Calculated properties

Co₃Rh₂Pt [#63] by r²SCAN => net magnetic moment μ 1.33 μ_B/atom
Ac₂CoN₂ [#139] by GGA-PBEsol => net magnetic moment μ 0.26 μ_B/atom
Cu₂Cd₃O₅ [#15] by r2SCAN+U (remark: the magnetic order is undecided) => net magnetic moment μ 0.20 μ_B/atom
SnSF2 [P4/nmm] by r2SCAN+rVV10 => net magnetic moment μ 0.00 μ_B/atom
Th₄Zr₃MoSb₄ [#12] by r²SCAN => net magnetic moment μ 0.00 μ_B/atom
NbMn4Si2 [P42/mnm] by r²SCAN => net magnetic moment μ 0.00 μ_B/atom
YbHgCl2 [P-3m1] by HSEsol => net magnetic moment μ 0.00 μ_B/atom
ScTaF₈ [#2] by r2SCAN+rVV10 => net magnetic moment μ 0.00 μ_B/atom
ScCo₂Pt [#166] by r²SCAN (remark: the magnetic order is undecided) => net magnetic moment μ 0.00 μ_B/atom
CaNi₃Se₄ [#223] by r²SCAN => net magnetic moment μ 0.00 μ_B/atom
SrLaMo [#139] by r²SCAN (remark: the magnetic order is undecided) => net magnetic moment μ 0.07 μ_B/atom
LaBiSnO₆ [#33] by r2SCAN+rVV10 => net magnetic moment μ 0.00 μ_B/atom